DFT results

aluminum zirconium nitride (Al2ZrN3) (R3m) by r2SCAN → volume 11.2 Å3/atom